DFT results

DFT-r2SCAN gives La2Ca3 (R-3m, no. 166) (under 8 GPa pressure) a volume of 31.3 Å3/atom.
HSE06+D3(BJ) gives ZnSbI (Cmcm, no. 63) a theoretical direct gap E_g,dir of 1.176 eV and an orientationally averaged effective hole mass (harmonic average) of 0.274 m₀.
DFT-r2SCAN predicts that Cd3MgSeTe3 (P3m1, no. 156) (+1.5% strain applied along the [11-20] axis) has a theoretical direct gap E_g,dir of 0.999 eV.
HSE12 gives ZnAg2Ca2Sr (C2/m, no. 12) an electronic density of states near the Fermi level (within about 0.4 eV) of 0.623 states/eV per atom and a mixing energy relative to Ca3Ag2Zn and Sr3Ag2Zn in the Cmmm structure of 13.01 meV atom⁻¹.
DFT-PBEsol gives CuNdP2 (I-4m2, no. 119) an electronic density of states near the Fermi level (within about 0.2 eV) of 1.575 states/eV per atom, a mean Fermi velocity ⟨v_F⟩ of 0.991 10⁵ m/s, a near-E_F spin polarization of 86.91 % and a largest atomic spin magnetic moment of 2.980 Bohr magnetons.
PBEsol+D3 gives AuKH2 (R-3m, no. 166) a theoretical direct gap E_g,dir of 2.906 eV.
B1WC gives Rb2H2S (C2/c, no. 15) (lattice parameters set to K2H2S values) a theoretical direct gap E_g,dir of 4.744 eV.
DFT-PBEsol predicts that AgRuTi4 (P4/mmm, no. 123) has a resistivity ρ at 300 K of 17.6 μΩ·cm.